DFT results

| formula | space group | functional | result |
|---|---|---|---|
| C18H16O5 | Cc | r2SCAN+rVV10 | average QTAIM charge of C 0.27 e; average QTAIM charge of H 0.07 e; average QTAIM charge of O -1.17 e |
| CuCoCrO4 | P4122 | r2SCAN+U | average QTAIM charge of Cu 1.20 e; average QTAIM charge of Co 1.50 e; average QTAIM charge of Cr 1.87 e; average QTAIM charge of O -1.14 e |